| Crystal | Case | Theory | Remark | Result |
|---|---|---|---|---|
| Al(CH3)2Cl* dissociation into Al(CH3)Cl* and CH3* on the Al/Ir-terminated IrAl(110) surface | - | optB88-vdW//rev-vdW-DF2 | this method puts whole depositions too far uphill | reaction energy (each species adsorbed separately) -0.23 eV |
| chromium atom replacing zirconium in a free-standing 1T-ZrS2 monolayer | - | HSE | the spin is unsure; may be a broken-symmetry spin state; a carrier spreads over the cell; such sites, shapes and spins missed their lab check | net spin moment (charge 0) 2 μB |
| β-Si3N4(0001) covered with NH2 (6.0 nm⁻²) and NH (6.0 nm⁻²) | band of the skeletal bend at CH bonded to two C and Hf (mixed with the skeletal bend at Hf bonded to five C and three N; bend of CH bonded to two C and Hf; the higher in wavenumber of 2 such; 2 modes per cell) at the reacting site after the step N-H* + HfCp(NMe2)3 → N-Hf(C5H5)(NMe2)2* + HNMe2, cell area 1.5 nm² | GGA-PBEsol | such values missed their lab check in r2SCAN+rVV10; the product may have lower forms | harmonic wavenumber (intensity-weighted mean) 829 cm-1 |
| H3O⁺-promoted hydrolysis of the Si–O bond in the Hf silicate model cluster Si(OH)3-OHf(OH)3 in water | 1 M etchant, 3 more waters treated explicitly, associative channel | ωB97M-V/SMD//B3LYP-D4 | this method missed its lab check; the metal has fewer neighbors than in many solids, so may react far more easily than its film; the metal may hold too few waters; forms with a further bridge, which can be much lower, were left out | Gibbs energy barrier at 25 °C (largest rise from the reactants or any minimum reached first) 75.0 kJ/mol; log10 of the Eyring rate per bond in s⁻¹ (25 °C, 1 mol/L of etchant) -0.3 |
| wurtzite AlN doped with Si (6.25% of cation sites), charge-compensated by cation vacancies (2.08% of cation sites) | (0001) film, ε_xx = ε_yy = +2%, single SQS cell (Al44Si3N48), single ferroelectric domain | r²SCAN | the same calculation in r2SCAN+rVV10 missed its lab check | piezoelectric constant d33,f of a clamped film (along its normal) 5.84 pm/V |
| aqueous reaction H3PO4 + [Ga(OH)3(NH2)]⁻ → NH3 + [P(O)(OH)2(OGa(OH)3)]⁻ | 1 M undissociated species in pure water, implicit solvent only | ωB97M-V/C-PCM//B3LYP-D4 | checked against only a few measurements | Gibbs energy of reaction at 25 °C -117.5 kJ/mol |
| adsorbed Al(CH3CH(CH2)CH3)I on Al3Ti(110) with Al termination | - | r²SCAN+rVV10//rev-vdW-DF2 | the same calculation in rev-vdW-DF2 missed its lab check; some starts fell apart, so it may be short-lived | formation energy (against Al(s), CH4(g), HI(g) and H2(g)) 0.29 eV |
| InGaZnO4 in a low-density amorphous state at 5.24 g/cm³ | O atom (bonded to 1 In and 3 Zn; 3.98 Å from the defect) at an O vacancy holding two H (charge +2; as one H on metal and a hydroxyl; the missing O was bonded to 2 Ga and 1 Zn; nearest metals Ga at 1.7 Å, Ga at 1.9 Å, In at 4.0 Å, Ga at 4.0 Å and Zn at 4.2 Å) | r²SCAN | not checked against measurements; a learned potential made the glass; without the cell's charged background, about 0.2 eV higher per unit of positive charge; with the core hole its sign may differ | initial-state O 1s binding-energy shift (relative to its element's mean in the defect-free film) 0.21 eV; initial-state O 1s binding-energy shift (relative to the same atom without the defect) 0.08 eV |
| p(2×2) asymmetric-dimer reconstruction of clean Si(100) | I atom (in I3Ti; bonded to Ti, and to Si of the surface; one of 2 alike) of reacted TiI4 (split into I3Ti (on Si) and I (on Si)), surface coverage 0.85 nm⁻² | HSE06 ΔSCF on r²SCAN+rVV10 geometries | its lab check passed, but had no case like this; other products may be lower | core-level I 3d5/2 binding energy (from the vacuum level of the adsorbate-free surface, calibrated to one measured line) 625.05 eV |
| surface reaction cyclo[CH(SiI2)CHCHCHCH]* → (C5H5)* + SiI2* over the Si-terminated (111) plane of NiSi2 | - | rev-vdW-DF2 | a reactant or product has no intact minimum | Si-C distance in the transition state (breaking bond) 2.38 Å; magnitude of the transition state's imaginary frequency (rigid slab) 223 cm-1; net Bader charge on the adsorbate in the transition state -1.53 e; zero-point correction to the forward barrier -0.07 eV |
| single Cl atom adsorbed on a suspended h-BN monolayer | - | dielectric-dependent range-separated hybrid r²SCAN | the conduction band edge is a weakly bound state; such values missed their lab check | transition level below conduction band (+1/0) 6.87 eV; transition level below conduction band (0/-1) 4.29 eV |
| clean TiN(100) | ordered monolayer of the phosphonic acid C6H7O3P (R-PO(OH)2 → RPO3H* + ½ H2, R = phenyl) | r²SCAN+rVV10 on rev-vdW-DF2 geometries | this kind of calculation missed its lab check | packing density with the lowest energy per molecule (out of 3.2, 3.74 and 4.48) 3.74 molecules/nm² |
| P63mc phase of ZnO incorporating 1.2×10²¹ Ga atoms per cm³ in place of 2.78% of its Zn atoms | periodically repeated neutral dopants, lattice constants fixed at the undoped r2SCAN values, no SOC | LAK on r²SCAN geometries | not checked against measurements | shift of the valence band edge on doping (aligned at the host's cores) -0.029 eV; spectral weight kept by the valence band edge 92 %; share of the valence band edge on Ga 0.1 %; shift of the conduction band edge on doping (aligned at the host's cores) -0.085 eV; spectral weight kept by the conduction band edge 99 %; share of the conduction band edge on Ga 2.5 % |
| 4H-silicon carbide | Os-for-Si substitution, at the k site of Si, total magnetic moment 2 μ_B for q = +2 and 1 μ_B for q = +1 | DD-r²SCAN | such values missed their lab check | vertical emission energy if radiative (electron capture at charge +2) 2.74 eV; vertical photoionization energy (electron release from charge +1) 3.25 eV; vertical emission energy if radiative (hole capture at charge +1) 0.25 eV; vertical photoionization energy (hole release from charge +2) 0.76 eV |
| gaseous ZrMe⁺ | triplet, cation of: methylzirconium | ωB97M-V//ωB97X-D3(BJ) | the singlet is spin-contaminated, so the true gap is probably about twice this | electronic energy of the singlet relative to the triplet 0.17 eV |
| cyclo[CH2CH2CH2CH2CH2CH] adsorbed on Mo/N-terminated β-Mo2N(001) | - | r²SCAN+rVV10//rev-vdW-DF2 | the same calculation in rev-vdW-DF2 missed its lab check | formation energy (against CH4(g) and H2(g)) 3.85 eV |
| S substituting for Cu at the coincidence interface of Al-terminated θ-CuAl2(001) with Ti(0001) | 1.08 nm² of interface per solute atom, supercell with 3:15 surface cells, rotation angle 15°, in-plane strains in Ti of 0.1% and -3.6% | r²SCAN | not checked against measurements; an idealized interface, with no sites tried inside the Ti; the partner has distorted; the host has moments that may be an artifact; the interface was relaxed in a higher electronic state; the solute relaxes over 1 Å off that site | segregation energy from a substitutional site in bulk CuAl2 (negative if bound) (most stable site) -2.33 eV |
| [Hf(C4H3O6)(OH)(H2O)3] species in an aqueous medium | capped octahedral, singlet, ligand bound by 1 alcohol O and 2 carboxyl O, protonated at alcohol O; ligand, in any protonation state: L-tartrate | B3LYP-D4/C-PCM with no outer waters | - | O-H bond length of the most positive H 0.972 Å; zero-point energy 436.5 kJ/mol; coordination number of Hf 7 |
| Rh substituting for one Si atom at a depth of 6.1 Å in Si-terminated CoSi2(111) | - | rev-vdW-DF2 | - | height of Rh above the clean surface's top atoms -6.06 Å; displacement of Rh from the lattice site 0.03 Å; distance from Rh to the nearest Co 2.35 Å; distance from Rh to the nearest Si 2.67 Å; Bader charge of Rh -0.32 e; largest displacement of a host atom 0.09 Å |
| gaseous HfCl3(OiPr) | - | PBE0-D3(BJ) | - | dipole moment 3.66 D; HOMO energy -8.93 eV; calculated HOMO-LUMO gap 7.72 eV; zero-point energy 266.9 kJ/mol; standard entropy at 298 K 484 J/(mol K); harmonic wavenumber of the strongest infrared band 1200 cm-1 |
| zeta-niobium pentoxide | P-for-Nb substitution | HSE | - | distance from the P atom to its nearest neighbour, O (charge -2) 1.58 Å; displacement of the P atom from the lattice site (charge -2) 0.48 Å |
| layered hexagonal GaN alloyed with Gd (25% of the cation sublattice), flat layers imposed | zero stress, one Ga36Gd12N48 special quasirandom structure (SQS) | GGA-PBEsol | the same calculation in HSE06 missed its lab check; 4f levels left out | calculated band gap (counting any defect levels) 0.99 eV |
| bare (110) face of tungsten | tetrakis(dimethylamido)hafnium adsorbed on a full inhibitor layer of trimethoxy(propyl)silane (bound by Si(nPr)(OMe)3 → SiC5H13O2* + CH2O* + ½ H2; 2.0 per nm²), lateral cell area 1.48 nm², under 10 Pa of gas | transition-state theory on r²SCAN+rVV10 | not checked against measurements; the inhibitors move aside, over an unknown barrier; with estimated vibrations | log10 of the equilibrium fractional coverage by the intact molecule, ignoring reactions (250 °C) -7.5 |
| MoN(CO)2* dissociation to Mo(CO)2* + N* at the (110) surface of molybdenum | - | optB88-vdW//rev-vdW-DF2 | this method puts whole depositions too far uphill | reaction energy (each species adsorbed separately) 0.18 eV |